First-principles data

r2SCAN+rVV10 run on CH6MnN10 in P21/c finished: effective mass m_n* for electrons 5° away from the c axis = 1.7 m₀, CB effective mass m_e* at 5° from the a* direction = 2.8 m₀, electron effective mass along the b axis = 4.3 m₀
r2SCAN+rVV10 run on MnCd4SeS4 in I-4 finished: electron eff. mass (ab plane) = 0.20 m₀, m_e* along c = 0.21 m₀
r2SCAN+rVV10 run on C20H18O in P-1 finished: CB effective mass m_e* at 7° from the a* direction = 3.8 m₀, electron effective mass along an axis tilted 7 degrees from [011] = 14 m₀
r2SCAN+rVV10 run on beryllium telluride in P-3m1 finished: electron eff. mass (ab plane) = 0.25 m₀, m_e* along c = 7.7 m₀
r2SCAN+rVV10 run on InTlNa2Se4 in I-4 finished: electron eff. mass (ab plane) = 0.27 m₀, m_e* along c = 0.26 m₀
r2SCAN+rVV10 run on UCa2Tl3S6 in C2/m finished: electron effective mass along the a axis = 2.1 m₀, electron effective mass along the b axis = 8.9 m₀
r2SCAN meta-GGA run on Al3Sc3C2O5 in P63/mmc finished: electron eff. mass (ab plane) = 0.39 m₀, m_e* along c = 5.8 m₀
r2SCAN+rVV10 run on CaPaUS6 in P-31c finished: electron eff. mass (ab plane) = 12 m₀, m_e* along c = 12 m₀
r2SCAN+rVV10 run on Bi2AlRb2Cs in Ibam finished: electron effective mass along the a axis = 0.12 m₀, m_e* along c = 0.13 m₀, electron effective mass along the b axis = 0.14 m₀
r2SCAN+U run on Na3Ga3VO8 in C2/m finished: electron effective mass along the a axis = 2.9 m₀, electron effective mass along the b axis = 8.0 m₀, electron effective mass perpendicular to the ab plane = 44 m₀
r2SCAN+U run on TaHfCrO6 in P42nm finished: electron eff. mass (ab plane) = 1.9 m₀, m_e* along c = 1.1 m₀
r2SCAN+rVV10 run on Nb2K4OS10 in Pca21 finished: m_e* along c = 2.0 m₀, electron effective mass along the b axis = 4.9 m₀, electron effective mass along the a axis = 8.9 m₀
r2SCAN+rVV10 run on Nb4GaTe8 in R3m finished: electron eff. mass (ab plane) = 0.97 m₀, m_e* along c = 1.7 m₀
r2SCAN+rVV10 run on C12H15Br3 in P-1 finished: electron effective mass along an axis tilted 13 degrees from [1−11] = 2.0 m₀, electron effective mass along an axis tilted 20 degrees from [110] = 3.1 m₀, effective electron mass at 15° to the ab-plane normal = 5.0 m₀
r2SCAN meta-GGA run on CuCoZrS4 in Imma finished: electron effective mass along the a axis = 0.79 m₀, electron effective mass along the b axis = 0.79 m₀, m_e* along c = 0.83 m₀
r2SCAN+U run on VAl2GaO6 in R3 finished: electron eff. mass (ab plane) = 18 m₀
r2SCAN+rVV10 run on C9H14N2O7 in P21 finished: electron effective mass along the a axis = 1.8 m₀, electron effective mass along the b axis = 7.8 m₀
r2SCAN meta-GGA run on BaHg2O2Cl2 in P4/mbm finished: electron eff. mass (ab plane) = 0.36 m₀, m_e* along c = 0.56 m₀
r2SCAN meta-GGA run on Tm2Te4SO14 in P-1 finished: electron effective mass along an axis tilted 15 degrees from [101] = 1.8 m₀, electron effective mass m* along a direction tilted 12° from the reciprocal axis b* = 2.3 m₀, CB effective mass m_e* at 19° from the a* direction = 6.0 m₀
r2SCAN meta-GGA run on ScGa3N4 in Cm finished: electron effective mass along the b axis = 0.21 m₀, electron effective mass perpendicular to the ab plane = 0.22 m₀, electron effective mass along the a axis = 0.26 m₀
r2SCAN+rVV10 run on SnCs2I2Cl4 in I4/mmm finished: electron eff. mass (ab plane) = 0.58 m₀, m_e* along c = 0.28 m₀
r2SCAN meta-GGA run on CdBaOS in P63mc finished: electron eff. mass (ab plane) = 0.24 m₀, m_e* along c = 0.49 m₀
r2SCAN meta-GGA run on Ra(OH)2·H2O in P21/m finished: CB effective mass m_e* at 17° from the a* direction = 0.44 m₀, effective electron mass m*_e (⊥ to that direction) = 0.42 m₀
r2SCAN meta-GGA run on EuRbPO4 in Pnma finished: electron effective mass along the b axis = 0.43 m₀, m_e* along c = 0.48 m₀, electron effective mass along the a axis = 0.53 m₀